First-principles data

## amorphous phase of In-Ga-Zn-O with 2:3:1 cation stoichiometry, O atom (bonded to 1 In and 2 Ga; 3.37 Å from the defect) at interstitial H (charge -1; as H on metal; nearest metals Ga at 1.9 Å, In at 1.9 Å, Ga at 3.0 Å, Ga at 3.2 Å and Ga at 3.3 Å)
DFT-r2SCAN results
remark: such values missed their lab check; a learned potential made the glass; usually not the lowest form at this charge
C_Q(¹⁷O): 5.43 MHz
asymmetry parameter of the nuclear quadrupole interaction: 0.55

## a-GaZnO (Ga:Zn = 1:1), O atom (bonded to 2 Ga and 2 Zn; to 2 Ga and 1 Zn without the defect; 2.50 Å from the defect) at an O vacancy with one H 2.2 Å away (charge -1; as H on metal; the missing O was bonded to 1 Ga and 3 Zn; the metals nearest to the vacant site are Ga at 1.5 Å, Zn at 1.7 Å, Zn at 1.8 Å, Zn at 2.0 Å and Ga at 3.3 Å)
HSE06 on r2SCAN geometries results
remark: such values missed their lab check; a learned potential made the glass; metals trap two of the electrons
C_Q(¹⁷O): 5.14 MHz

## a-InGaO (In:Ga = 1:2), O atom (bonded to 1 In and 2 Ga; 3.92 Å from the defect) at an O vacancy holding one H (charge -1; as H on metal; the missing O was bonded to 2 In and 1 Ga; nearest metals In at 1.9 Å, In at 1.9 Å, Ga at 1.9 Å, In at 3.3 Å and Ga at 3.5 Å)
LAK on r2SCAN geometries results
remark: such values missed their lab check; a learned potential made the glass; metals trap two of the electrons, and in HSE06 such forms are almost never as stable as charge +1
C_Q(¹⁷O): 4.55 MHz

## a-InGaO (In:Ga = 1:5), O atom (bonded to 1 In and 2 Ga; 3.46 Å from the defect) at interstitial H (charge -1; as a hydroxyl; nearest metals Ga at 2.3 Å, Ga at 2.7 Å, Ga at 2.7 Å, Ga at 2.7 Å and In at 2.8 Å)
HSE06 on r2SCAN geometries results
remark: such values missed their lab check; a learned potential made the glass; metals trap two of the electrons, and in HSE06 such forms are almost never as stable as charge +1; includes a lasting rearrangement of the glass
C_Q(¹⁷O): 6.29 MHz